DFT (r2SCAN) predicts that Zn2SrSi2 [I4/mmm] (remark: metallic, and in good metals electrons carry most of the heat) has a bulk/shear modulus ratio of 1.50, a longitudinal sound velocity of 5.32 km s⁻¹, a shear wave velocity of 3.16 km s⁻¹, an average elastic wave velocity vm of 3.50 km s⁻¹, a Debye temp. of 391 K and a minimum lattice thermal conductivity κ_min of 0.91 W m-1 K-1. DFT (r2SCAN) gives IrFeAs4 [P2/m] an avg. Bader vol. (Fe) of 10.9 Å³, an avg. Bader vol. (Ir) of 17.8 Å³ and an avg. Bader vol. (As) of 17.5 Å³.